According to HSE06@PBE, ordered GaSe0.875S0.125 (No. 156) has a calculated band-gap energy of 1.53 eV.